Task: estimate the PBE result for orthorhombic Cd₁₀Se₈TeS in #21.
Answer: electron band mass 0.05 mₑ

Task: estimate the PBEsol result for a 2D form of rhombohedral MoS₂ (3 layers).
Answer: electron band mass 0.44 mₑ

Q: What does r2SCAN give for cubic ordered CuBr₀.₂₅Cl₀.₇₅ in #215?
A: The electron band mass is 0.25 mₑ.

Task: estimate the WC result for trigonal Sr₃Si₆N₂O₁₂ in #147.
Answer: electron band mass 0.46 mₑ

Task: estimate the PBE result for monoclinic Ge₃SeS₅ in #5.
Answer: electron band mass 0.40 mₑ

Task: estimate the LDA result for TlF-I.
Answer: electron band mass 0.34 mₑ

Q: What does PBE give for monoclinic Cd₂Zn₄S₃TeSe₂ in #8?
A: The electron band mass is 0.10 mₑ.

Q: What does PBEsol give for monoclinic sodium silver indium sulfide NaAg₂In₃S₆ in #12 (remark: doubtful)?
A: The electron band mass is 0.37 mₑ.